Computed values

At the r2SCAN+rVV10 with HSE06 band edges level, Sr on Ag's site in Ag2CdSnSe3S [Cm] shows an E(+/0) - E_VBM of 0.81 eV and an E_CBM - E(+/0) of 0.01 eV.